With HSE06, we obtain for InAl2PAs2 (Immm) (remark: without LO-TO splitting) a highest Γ-point phonon frequency of 282 cm-1.